1. B2CoLaRu in I-4m2: PET-OMat-S (machine-learned potential) single-crystal elastic constant C44 41.13 GPa, Hill-averaged Poisson ratio 0.262, longitudinal sound speed in the polycrystalline material 5.298 km s⁻¹, polycrystalline transverse sound velocity 3.010 km s⁻¹, Debye characteristic temperature from elastic data 407.9 K
2. LiSb3Si2 in Imm2: r²SCAN+SOC formation energy 0.01 eV per atom
3. Cd4S3Se2Zn in Imm2: GGA-PBEsol K_0 59 GPa
4. Ca2NbO7Ta in Cm: r²SCAN+D3(BJ) static relative permittivity 10.0
5. PbZnS2 in Pmn21: GGA-PBEsol volume 23.9 Å³ per atom
6. Nb2AuC in R-3m: r²SCAN in-plane ρ_0 × λ (⊥ c) 9.441 10⁻¹⁶ Ω m², ρλ figure of merit for c-axis transport 17.73 10⁻¹⁶ Ω m²
7. HfTiW in Imma: GGA-PBEsol (remark: without LO-TO splitting) highest Γ-point phonon frequency 330 cm-1
8. ordered Hg0.8Cd0.2S in I-4m2: PET-OMAD-S (machine-learned potential) lowest ω_opt(Γ) (< 0 if imaginary) 19.29 cm-1, directionally averaged lattice thermal conductivity κ_L at 300 K 0.836 W/(m K), phonon thermal conductivity κ_ph in the plane normal to c at 300 K 0.879 W/(m K), average lattice thermal conductivity of the isotopically pure crystal at 300 K 0.839 W/(m K)